Calculated properties

## cubic Rh (Fm-3m, no. 225), Ir substituting for Rh at the (111) coherent twin boundary
r2SCAN results
remark: this method missed its lab check
Δγ per 1% of sites (dilute random solution estimate): -0.1 mJ/m²

## restructured a-Si₃N₄ with NH₂ and NH groups after adsorption of 3.4 HCl molecules per nm², A = 1.16 nm² per surface cell
r²SCAN+rVV10 results
remark: a rebuilt layer, which a real surface needn't reach; one patch of a glass that a learned potential made
average Bader charge before modification on lifted surface N bonded to 1 added H: -2.40 e
mean q_Bader(N) after modification, lifted surface N bonded to 1 added H atoms: -2.08 e
mean intact N–Si back-bond length prior to modification for a raised surface N atom that binds 1 added H: 1.721 Å
average length of the intact N–Si back bonds after surface modification (lifted surface N bonded to 1 added H): 1.684 Å